Calculated properties

harmonic transition-state theory on rev-vdW-DF2 predicts that the reaction SiH2Cl2* → SiH2Cl* + Cl* on Si-terminated CoSi2(111) precovered with 1.8 PF3 per nm² (slab cell with a surface area of 1.12 nm²) (remark: this method missed its lab check on clean surfaces' barriers) has a log10 k_fwd (s⁻¹) at 200 °C of 4.5, a log10 k_fwd (s⁻¹) at 300 °C of 5.8, a log10 k_fwd (s⁻¹) at 400 °C of 6.7, a log10 of the reverse rate constant in s⁻¹ at 300 °C, per site at unit coverages of 1.3 and a decadic logarithm of the reactive sticking coefficient at 300 °C in the absence of blocking by the layer of -6.5.
harmonic transition-state theory on optB88-vdW//rev-vdW-DF2 predicts that CH3CHCH3_ads → CH3CCH3_ads + H_ads on aluminum-terminated Ni2Al3(10-11) (remark: the same calculation in rev-vdW-DF2 missed its lab check on barriers) has a log10 k_fwd (s⁻¹) at 200 °C of 0.6, a log10 k_fwd (s⁻¹) at 300 °C of 2.9, a log10 k_fwd (s⁻¹) at 400 °C of 4.5 and a log10 of the reverse rate constant in s⁻¹ at 300 °C, per site at unit coverages of 3.1.